Computed values

1. C (space group Fd-3m), Be on C's site next to N on C's site, charge 0, spin 1/2, about Cs symmetry, nucleus: C with 4 C at 1.53 to 1.56 Å, 2.42 Å from the atom with the most spin, mean of 2 alike: HSE A$_{iso}$(¹³C) 20.1 MHz, anisotropic ¹³C HFC A$_{aniso}$ (A∥ = A$_{iso}$ + 2A_aniso) 5.35 MHz, Voronoi spin population of the atom 0.038 electrons, s-orbital spin population in the atom's PAW sphere 0.004 electrons, p-projected spin magnetization within the atom's PAW sphere 0.027 electrons
2. 4H-SiC (space group P6$_{3}$mc, No. 186), C self-interstitial adjacent to a Sc-on-Si substitution, 4H polytype, charge 0, spin 1/2, on the quasi-cubic site of Si, about Cs symmetry, nucleus: C with 1 C at 1.29 Å, 2 Si at 1.86 Å and 1 Sc at 2.34 Å, with the most spin: DD-PBE0 on HSE06 geometries A$_{iso}$(¹³C) 39.0 MHz, anisotropic ¹³C HFC A$_{aniso}$ (A∥ = A$_{iso}$ + 2A_aniso) 29.1 MHz, Voronoi spin population of the atom 0.320 electrons